| formula | symmetry | system | functional | remark | A_iso(⁴⁷Ti) [MHz] |
|---|---|---|---|---|---|
| rutile TiO2 | P42/mnm | Pt on Ti's site, charge -1, spin 1/2, about D2h symmetry, nucleus: Ti with 6 O at 1.91 to 2.01 Å, 2.95 Å from the atom with the most spin, mean of 2 alike | DD-PBE0 on HSE06 geometries | hardly checked against measurements for such a metal; much of the isotropic part may be the PAW potential's error; the orbital term is left out, and may be large | 1.15 |